| Compound | Method | Remark | Result |
|---|---|---|---|
| Ge-on-Si(110) heterointerface | HSE | - | valence band offset ΔE<sub>v</sub> (positive if lower in Si) 0.91 eV; conduction band offset ΔE<sub>c</sub> (positive if lower in Si) -0.01 eV |
| the interface of Si0.5Ge0.5 on Ge(001) | r²SCAN | the alloy is an ordered stand-in | valence band offset ΔE<sub>v</sub> (positive if lower in Ge) -0.08 eV; conduction band offset ΔE<sub>c</sub> (positive if lower in Ge) -0.13 eV |
| the interface of InAs on GaSb(001) | HSE | - | valence band offset ΔE<sub>v</sub> (positive if lower in GaSb) -0.42 eV; conduction band offset ΔE<sub>c</sub> (positive if lower in GaSb) -0.88 eV |
| interface of GaAs grown on (110) germanium | r²SCAN | - | valence band offset ΔE<sub>v</sub> (positive if lower in Ge) -0.52 eV; conduction band offset ΔE<sub>c</sub> (positive if lower in Ge) 0.06 eV |
| interface between In<sub>0.5</sub>Al<sub>0.5</sub>As and the In<sub>0.5</sub>Ga<sub>0.5</sub>As(001) substrate | HSE | - | valence band offset ΔE<sub>v</sub> (positive if lower in In<sub>0.5</sub>Ga<sub>0.5</sub>As) -0.21 eV; conduction band offset ΔE<sub>c</sub> (positive if lower in In<sub>0.5</sub>Ga<sub>0.5</sub>As) 0.61 eV |
| interface between Al<sub>0.5</sub>Ga<sub>0.5</sub>As and the GaAs(001) substrate | HSE | - | valence band offset ΔE<sub>v</sub> (positive if lower in GaAs) -0.25 eV; conduction band offset ΔE<sub>c</sub> (positive if lower in GaAs) 0.24 eV |